First-principles data

formula, space group, theory, result
MgV2O5, Cmcm, r2SCAN+U, field gradient Vzz (Mg) -0.78 ×10²¹ V/m²; field gradient's asymmetry (Mg) 0.82; quadrupole coupling size (Mg) 3.77 MHz; highest NQR line (Mg) 1.03 MHz; field gradient Vzz (V) 7.87 ×10²¹ V/m²; field gradient's asymmetry (V) 0.05
Hf2Ni3Al, P63/mmc, r2SCAN, field gradient Vzz (Hf) 2.84 ×10²¹ V/m²; field gradient's asymmetry (Hf) 0.00; quadrupole coupling size (Hf) 232 MHz; highest NQR line (Hf) 49.6 MHz; field gradient Vzz (Ni) 0.18 ×10²¹ V/m²; field gradient's asymmetry (Ni) 0.37
Sc3Pd2Ga7, Cmmm, r2SCAN, field gradient Vzz (Pd) -4.29 ×10²¹ V/m²; field gradient's asymmetry (Pd) 0.01; quadrupole coupling size (Pd) 68.5 MHz; highest NQR line (Pd) 20.5 MHz
BaPaPO2, P4mm, r2SCAN, field gradient Vzz (Ba) 15.0 ×10²¹ V/m²; field gradient's asymmetry (Ba) 0.00; quadrupole coupling size (Ba) 85.6 MHz; highest NQR line (Ba) 42.8 MHz; field gradient Vzz (Pa) 36.3 ×10²¹ V/m²; field gradient's asymmetry (Pa) 0.00